{"compound": "gaseous SiH3(NHMe)", "method": "PBE0-D3(BJ)", "Si-H distance (centre to ligand) [Å]": 1.487, "Si-N distance (centre to ligand) [Å]": 1.716, "intrinsic atomic orbital charge on the central Si [e]": 0.80, "Bader charge on the central Si [e]": 2.83}
{"compound": "first intermediate in the aqueous cleavage of the Si-H bond of Si(OSiH3)3-H (a cluster model of silicon's native oxide) by NH2O⁻", "system": "3 further explicit waters, etchant at 1 mol/L, associative path; at this point: adduct", "method": "B3LYP-D4/C-PCM", "Si-H distance (bond to the leaving group) [Å]": 1.490}
{"compound": "gas-phase abstraction reaction of SiH2(CH3)2 with OH to give SiH(CH3)2 and H2O", "method": "ωB97X-D3(BJ)", "Si-H distance (reacting bond in the first reactant) [Å]": 1.49, "Si-H Mayer bond order (reacting bond in the first reactant)": 0.95, "Hirshfeld charge on the Si in the first reactant [e]": 0.34}
{"compound": "transition state in the aqueous oxidation of the Si-H bond of Si(GeH3)(SiH3)2-H (a cluster model of SiGe) by H2O2", "system": "3 further explicit waters, etchant at 1 mol/L, one-step oxidation; at this point: Si-O forms, H-O forms, Si-H breaks, O-O breaks and 4 H transfers", "method": "B3LYP-D4/C-PCM", "Si-H distance (bond to the leaving group) [Å]": 1.643, "magnitude of the imaginary frequency [cm-1]": 826, "Si-O distance (forming bond) [Å]": 2.874, "angle between the forming bond and the bond to the leaving group [degrees]": 8}
{"compound": "gaseous SiH(NCO)", "system": "name: hydrido(isocyanato)silicon", "method": "ωB97X-D3(BJ)", "Si-H distance [Å]": 1.522, "Si-N distance [Å]": 1.733, "H-Si-N angle [degrees]": 95}
{"compound": "intermediate in the aqueous cleavage of the Si-H bond of Si(OSiH3)(SiH3)(OH)-H (a cluster model of silicon with oxygen) by HF2⁻", "system": "3 further explicit waters, etchant at 1 mol/L, associative path; at this point: adduct", "method": "B3LYP-D4/C-PCM", "Si-H distance (bond to the leaving group) [Å]": 1.490, "Si-F distance (new bond) [Å]": 1.788, "angle between the new bond and the bond to the leaving group [degrees]": 89}
{"compound": "first transition state in the aqueous cleavage of the Si-H bond of Si(SiH3)(SnH3)(OH)-H (a cluster model of SiGeSn) by OH⁻", "system": "3 further explicit waters, etchant at 1 mol/L, associative path; at this point: Si-O forms", "method": "B3LYP-D4/C-PCM", "Si-H distance (bond to the leaving group) [Å]": 1.508, "magnitude of the imaginary frequency [cm-1]": 94, "Si-O distance (forming bond) [Å]": 2.483, "angle between the forming bond and the bond to the leaving group [degrees]": 175}
{"compound": "transition state in the aqueous oxidation of the Si-H bond of Si(BH3⁻)(SiH3)(OH)-H (a cluster model of silicon with boron) by H2O2", "system": "3 further explicit waters, etchant at 1 mol/L, one-step oxidation; at this point: Si-O forms, H-O forms, Si-H breaks, O-O breaks and 4 H transfers", "method": "B3LYP-D4/C-PCM", "Si-H distance (bond to the leaving group) [Å]": 1.606, "magnitude of the imaginary frequency [cm-1]": 846, "Si-O distance (forming bond) [Å]": 2.956, "angle between the forming bond and the bond to the leaving group [degrees]": 15}
{"compound": "first transition state in the aqueous cleavage of the Si-H bond of Si(AsH2)(SiH3)(OH)-H (a cluster model of silicon with arsenic) by OH⁻", "system": "3 further explicit waters, etchant at 1 mol/L, associative path; at this point: Si-O forms", "method": "B3LYP-D4/C-PCM", "Si-H distance (bond to the leaving group) [Å]": 1.510, "magnitude of the imaginary frequency [cm-1]": 139, "Si-O distance (forming bond) [Å]": 2.414, "angle between the forming bond and the bond to the leaving group [degrees]": 176}
{"compound": "the transition state in the aqueous oxidation of the Si-H bond of Si(SiH3)3-H (a cluster model of silicon) by H2O2 with HCl", "system": "3 further explicit waters, etchant at 1 mol/L, its parts already together, one-step oxidation; at this point: Si-O forms, H-O forms, Si-H breaks, O-O breaks and H transfer", "method": "B3LYP-D4/C-PCM", "Si-H distance (bond to the leaving group) [Å]": 1.574, "magnitude of the imaginary frequency [cm-1]": 780, "Si-O distance (forming bond) [Å]": 2.941, "angle between the forming bond and the bond to the leaving group [degrees]": 11}
{"compound": "gas-phase oxidative addition of SiH4 to [Rh(acac)(cod)] to give [RhH(SiH3)(acac)(cod)]", "system": "acac: acetylacetonate, cod: 1,5-cyclooctadiene", "method": "ωB97X-D3(BJ)", "remark": "a species has a lower, rearranged form", "Si-H distance (broken bond, in the product) [Å]": 2.54, "Si-H Mayer bond order (broken bond, in the product)": 0.08, "Rh-Si distance (new bond in the product) [Å]": 2.28, "Rh-Si Mayer bond order (new bond in the product)": 0.94, "Rh-H distance (new bond in the product) [Å]": 1.53, "Rh-H Mayer bond order (new bond in the product)": 0.83}
{"compound": "saddle point for the gas-phase SiH2I2 + HCOOH → SiHI2OCHO + H2 protonolysis reaction", "system": "singlet path", "method": "ωB97X-D3(BJ)", "Si-H distance (breaking bond) [Å]": 1.65, "Si-H Mayer bond order (breaking bond)": 0.50, "H-O distance (breaking bond) [Å]": 1.20, "H-O Mayer bond order (breaking bond)": 0.46, "Si-O distance (forming bond) [Å]": 1.80, "Si-O Mayer bond order (forming bond)": 0.84}
{"compound": "product complex for the gas-phase ligand-exchange reaction SiH2I2 + Al(C2H5)3 → SiHI2CH2CH3 + AlH(C2H5)2", "system": "singlet", "method": "ωB97X-D3(BJ)", "Si-H distance (bond that the reaction breaks) [Å]": 2.96, "Si-H Mayer bond order (bond that the reaction breaks)": 0.04, "Al-C distance (bond that the reaction breaks) [Å]": 3.86, "Al-C Mayer bond order (bond that the reaction breaks)": 0.00, "Si-C distance (bond that the reaction forms) [Å]": 1.85, "Si-C Mayer bond order (bond that the reaction forms)": 1.11}
{"compound": "gaseous SiH2(OtBu)⁺", "system": "singlet, cation of: (tert-butoxo)dihydridosilicon", "method": "ωB97X-D3(BJ)", "Si-H distance (center to ligand) [Å]": 1.467, "Si-O distance [Å]": 1.550, "H-Si-H angle [degrees]": 122, "smallest H-Si-O angle [degrees]": 116, "largest H-Si-O angle [degrees]": 123}
{"compound": "second transition state in the aqueous cleavage of the Si-H bond of Si-H on the dimer of a nine-atom cage cut from Si(100) and capped with H (a cluster model of silicon) by HF2⁻", "system": "3 further explicit waters, etchant at 1 mol/L, associative path; at this point: Si-H breaks and H transfer", "method": "B3LYP-D4/C-PCM", "Si-H distance (bond to the leaving group) [Å]": 1.816, "magnitude of the imaginary frequency [cm-1]": 397}
{"compound": "gaseous SiHMe2Cl", "system": "name: chlorodimethylsilane", "method": "ωB97X-D3(BJ)", "Si-H distance (center to ligand) [Å]": 1.482, "Si-C distance (center to ligand) [Å]": 1.860, "Si-Cl distance [Å]": 2.069, "C-Si-C angle [degrees]": 112, "C-Si-Cl angle [degrees]": 108, "C-Si-H angle [degrees]": 111}
{"compound": "gaseous SiH3(NEt2)⁺", "system": "doublet, cation of: (diethylamino)silane", "method": "ωB97X-D3(BJ)", "Si-H distance (center to ligand) [Å]": 1.477, "Si-N distance [Å]": 1.828, "smallest H-Si-H angle [degrees]": 113, "largest H-Si-H angle [degrees]": 115, "smallest H-Si-N angle [degrees]": 104, "largest H-Si-N angle [degrees]": 105}
{"compound": "gaseous SiH3(NH2)", "system": "name: aminosilane", "method": "ωB97X-D3(BJ)", "Si-H distance (center to ligand) [Å]": 1.483, "Si-N distance [Å]": 1.724, "smallest H-Si-H angle [degrees]": 107, "largest H-Si-H angle [degrees]": 111, "smallest H-Si-N angle [degrees]": 108, "largest H-Si-N angle [degrees]": 116}
{"compound": "intermediate in the aqueous oxidation of the Si-H bond of SiH(GeH3)F-H (a cluster model of SiGe) by peracetic acid", "system": "3 further explicit waters, etchant at 1 mol/L, multistep oxidation; at this point: adduct", "method": "B3LYP-D4/C-PCM", "Si-H distance (bond to the leaving group) [Å]": 1.488, "Si-O distance (new bond) [Å]": 1.968, "angle between the new bond and the bond to the leaving group [degrees]": 79}
{"compound": "second transition state in the aqueous cleavage of the Si-H bond of Si(SiH3)(OH)2-H (a cluster model of silicon) by OH⁻", "system": "3 further explicit waters, etchant at 1 mol/L, associative path; at this point: Si-H breaks", "method": "B3LYP-D4/C-PCM", "Si-H distance (bond to the leaving group) [Å]": 2.169, "magnitude of the imaginary frequency [cm-1]": 232}
{"compound": "intermediate in the aqueous cleavage of the Si-H bond of Si(SiH3)2(OH)-H (a cluster model of silicon) by OH⁻", "system": "3 further explicit waters, etchant at 1 mol/L, associative path; at this point: adduct", "method": "B3LYP-D4/C-PCM", "Si-H distance (bond to the leaving group) [Å]": 1.488}
{"compound": "intermediate in the aqueous cleavage of the Si-H bond of Si(GeH3)2F-H (a cluster model of SiGe) by F⁻", "system": "3 further explicit waters, etchant at 1 mol/L, associative path; at this point: adduct", "method": "B3LYP-D4/C-PCM", "Si-H distance (bond to the leaving group) [Å]": 1.485}
{"compound": "gaseous SiH2(OMe)2⁺", "system": "doublet, cation of: dimethoxysilane", "method": "ωB97X-D3(BJ)", "Si-H distance (center to ligand) [Å]": 1.476, "shortest Si-O distance (center to ligand) [Å]": 1.588, "longest Si-O distance (center to ligand) [Å]": 1.787, "H-Si-H angle [degrees]": 118, "smallest H-Si-O angle [degrees]": 95, "largest H-Si-O angle [degrees]": 117}
{"compound": "the intermediate in the aqueous cleavage of the Si-H bond of Si(SiH3)3-H (a cluster model of silicon) by water", "system": "3 further explicit waters, in pure water, associative path; at this point: adduct", "method": "B3LYP-D4/C-PCM", "Si-H distance (bond to the leaving group) [Å]": 1.602, "Si-O distance (new bond) [Å]": 1.939, "angle between the new bond and the bond to the leaving group [degrees]": 178}